First-principles data

Task: estimate the rev-vdW-DF2 result for Ti(CH3C(CH3)O) adsorbed on Al-terminated γ-TiAl(110).
Answer: Ti-H bond length within the adsorbate 2.15 Å, Ti-O bond length within the adsorbate 2.01 Å and C-O bond length within the adsorbate 1.46 Å

Task: estimate the DFT-r2SCAN result for nitrogen in an interstitial position (Nᵢ) in m-hafnium dioxide (charge state +3).
Answer: Bader charge of O (mean over 2 atoms 1.3 Å from the defect's centre) -0.74 e, Bader charge of O (one atom 2.4 Å from the defect's centre) -1.32 e, Bader charge of Hf (one atom 2.5 Å from the defect's centre) 2.67 e, Bader charge of O (mean over 2 atoms 2.5 Å from the defect's centre) -1.27 e, Bader charge of Hf (one atom 2.7 Å from the defect's centre) 2.59 e and Bader charge of O (one atom 2.7 Å from the defect's centre) -1.36 e

Q: What does rev-vdW-DF2 give for the band of the skeletal bend at Si bonded to three Cl and O (mixed with the antisymmetric Si-Cl stretch of Cl bonded to Si; bend of OH bonded to Hf; one mode per cell) at the reacting site after the step Hf-O-H* + SiCl4 → Hf-O-SiCl3* + HCl (earlier: HfCl4 binds at O-H and loses Cl as HCl, then H2O replaces the grafted group's Cl with OH, releasing HCl (three times)) on hydroxylated α-cristobalite SiO₂(101) (single silanols, 4.9 OH/nm²) (cell area 1.6 nm²) (remark: such values missed their lab check in r2SCAN+rVV10; the product may have lower forms)?
A: The harmonic wavenumber is 613 cm-1.

Task: estimate the PBE0-D3(BJ) result for the gas-phase reaction Sn(iPr)4 → Sn(iPr)3 + iPr.
Answer: bond dissociation enthalpy at 298 K 241.5 kJ/mol and reaction entropy at 298 K and 1 bar 207 J/(mol K)

Task: estimate the DFT-HSE06 result for the •Ge≡Ge3 defect near the GeO₂/Ge(001) interface (d_int = 0.8 Å (in Ge, from interface #1)) (remark: one site in one model; one charge is only metastable; this method failed its lab check on Si and SiC).
Answer: vertical level above valence band of Ge (charge +1 to 0) -0.13 eV, relaxation energy after the vertical transition (charge +1 to 0) 0.26 eV and mass-weighted displacement ΔQ between the charge states (+1/0) 4.2 amu^½ Å

Task: estimate the rev-vdW-DF2//r2SCAN+rVV10 result for the etch step (*Ge)(*GeH)(*Si)SiH + H2O(g) → (*Ge)(*Si)SiH(OH) + *GeH2 (H2O breaking the Si-Ge dimer bond) on Si₀.₅Ge₀.₅(100)-(2×1) with one H per dimer atom (one Si at the site coordinated before the step to H at 1.49 Å, Si at 2.36 Å and Ge at 2.40 and 2.45 Å, 1.22 nm² simulation cell) (remark: r2SCAN+rVV10 missed its lab check on barriers; one random arrangement of the alloy).
Answer: activation barrier (from the adsorbed state) 1.02 eV, transition-state energy (relative to the separated reactants) 0.88 eV, reverse barrier 1.51 eV and overall barrier (largest rise from any state to a later one) 1.02 eV

Q: What does transition-state theory on r2SCAN+rVV10 give for the reaction C5HF6O2* + H2 → Hhfac + H* at a full inhibitor layer of hexafluoroacetylacetone (enol) (bound by Hhfac + NH2* → C5HO2F6* + NH3; 1.7 per nm²) on amorphous Si₃N₄ with surface densities of 4.3 NH₂ and 4.3 NH per nm² (surface cell area 1.16 nm², p = 10 Pa) (remark: this method missed its lab check on layers' densities and losses; its edge-sharing tetrahedra may be unusually reactive; one patch of a glass that a learned potential made; the slab has a lower form)?
A: The log10 of the net rate per site in s⁻¹, ignoring competing reactions (150 °C) is -21.8, the log10 of the net rate per site in s⁻¹, ignoring competing reactions (250 °C) is -17.3, the log10 of the net rate per site in s⁻¹, ignoring competing reactions (350 °C) is -14.2 and the log10 of the net rate per site in s⁻¹, ignoring competing reactions (450 °C) is -12.0.

Q: What does r2SCAN+rVV10 give for a neutral Sb atom on As's site in bare GaAs(001)-c(4×4) (β structure) (1.28 nm² surface cell)?
A: The mean length of the Sb atom's bonds to the host (in the top atomic layer) is 2.70 Å, the mean length of the Sb atom's bonds to the host (in the second atomic layer (a fourfold site next to two anions)) is 2.66 Å, the mean length of the Sb atom's bonds to the host (in the second atomic layer (a threefold site next to one anion)) is 2.66 Å, the mean length of the Sb atom's bonds to the host (in the fourth atomic layer) is 2.62 Å, the mean length of the Sb atom's bonds to the host (in the sixth atomic layer) is 2.58 Å and the mean length of the Sb atom's bonds to the host (in the eighth atomic layer) is 2.59 Å.

Task: estimate the HSE06 ΔSCF on r2SCAN geometries result for an O atom (neighbours In at 2.03 Å (which has 5 O), In at 2.04 Å (5 O), In at 2.36 Å (6 O); 3.99 Å from the defect) at an O vacancy (charge 0; the missing O was bonded to 1 In, 1 Ga and 2 Zn; nearest metals In at 1.6 Å, Zn at 1.8 Å, Ga at 2.3 Å, Zn at 2.8 Å and Ga at 3.4 Å) in InGaZnO₄ quenched into the amorphous state at 270 K ps⁻¹ (remark: not checked against measurements; a learned potential made the glass).
Answer: core-level O 1s binding-energy shift (relative to its element's mean in the defect-free film) -1.06 eV

Task: estimate the a mean-field microkinetic model on rev-vdW-DF2 (worse than guessing on published processes) result for thermal ALD of Mo on Mo(321) from Mo((CH3)3CN)2(N(CH3)2)2, then NH3 (doses: 10 Pa for 2 s then 100 Pa for 10 s, with 5 s purges) (remark: this model missed its lab check; every site acts as a step edge in the model; the model has no sink for the precursor's carbon, so any that stays limits growth; saturation is unsure, as dense layers rebuild the surface; no growth of Mo, with solid C favoured; that may be false, as this functional puts deposition too far uphill).
Answer: net Mo growth per cycle (100 °C) 0.00 atoms/nm² and net Mo growth per cycle (200 °C) 0.00 atoms/nm²

Q: What does rev-vdW-DF2 give for the reaction Ru(acac)3* → Ru(CH3C(O)CHC(CH2)O)(acac)2* + H* on Ru(0001) precovered with 5.0 H per nm² (1.59 nm² cell, acac: acetylacetonate) (remark: this method missed its lab check on clean surfaces' barriers; the search may have missed a lower arrangement of the layer; any barrier to entering the layer is left out)?
A: The energy of the transition state relative to the gas-phase reactant is -2.82 eV.

Q: What does HSE06 + Boltzmann transport with a constant relaxation time give for Ca1 Cu4 P2 (P4₂/mnm) (structure optimized with r2SCAN) (remark: the same calculation in r2SCAN missed its lab check on Hall coefficients for a constant mean free path; so anisotropic that a polycrystal's value can lie far from the mean)?
A: The ordinary weak-field Hall coefficient at 295 K (negative if electron-like) (field along a) is 5.88 ×10⁻¹⁰ m³/C, the ordinary weak-field Hall coefficient at 295 K (negative if electron-like) (field along c) is -22.8 ×10⁻¹⁰ m³/C and the ordinary weak-field Hall coefficient at 295 K (negative if electron-like) (averaged over directions) is -3.67 ×10⁻¹⁰ m³/C.

Q: What does r2SCAN+rVV10 give for layered hexagonal GaN alloyed with Zn and Ti (8.33% and 8.33% of the cation sublattice, respectively), flat layers imposed (cell and ions relaxed to zero stress, single Ga₄₀Zn₄Ti₄N₄₈ SQS cell)?
A: The effective coordination number of N is 3.6 and the mean bond length of N is 1.952 Å.

Task: estimate the r2SCAN with HSE06 band edges result for a titanium-for-tungsten substitution (Ti_W) in WO₃ (tungstic oxide) (P2₁/c) (remark: less sure for a partly filled d or f shell; the host's gap is unsure; this method missed its lab check).
Answer: transition level above valence band (+2/+1) 0.87 eV and transition level below conduction band (+2/+1) 2.23 eV

Task: estimate the DFT-r2SCAN result for an O atom (bonded to 1 In and 3 Zn; 3.12 Å from the defect) at an O vacancy holding one H (charge -1; as H on metal; the missing O was bonded to 1 Ga and 3 Zn; nearest metals Zn at 1.4 Å, Zn at 1.4 Å, Zn at 1.6 Å, Zn at 3.4 Å and Zn at 3.4 Å) in a-InGaZnO (In:Ga:Zn = 1:3:6) (remark: not checked against measurements; a learned potential made the glass; metals trap two of the electrons, and in HSE06 such forms are almost never as stable as charge +1; without the cell's charged background, about 0.2 eV higher per unit of positive charge; with the core hole its sign may differ).
Answer: initial-state O 1s binding-energy shift (relative to its element's mean in the defect-free film) -0.03 eV and initial-state O 1s binding-energy shift (relative to the same atom without the defect) -0.07 eV

Q: What does rev-vdW-DF2//r2SCAN+rVV10 give for the reaction HfI4 → HfI4* (between the inhibitors) at a full inhibitor layer of bis(dimethylamino)dimethylsilane (bound by SiMe2(NMe2)2 → SiC4H12N* + C2H6N*; 1.3 per nm²) on bare W(110) (1.48 nm² cell) (remark: not checked against measurements; the inhibitors move aside, over an unknown barrier; the top may be a constrained point on the way into the layer)?
A: The transition-state energy (relative to the separated reactants) is 0.75 eV and the activation barrier (from the adsorbed state) is 1.25 eV.